r²SCAN run on AlIn3Ga2Te4S4 (Pm, no. 6) (remark: doubtful: it includes the strain energy of another functional's geometry) finished: energy of mixing from In2GaTe2S2 and Al2GaTe2S2 in the Pm structure = 0.986 meV/atom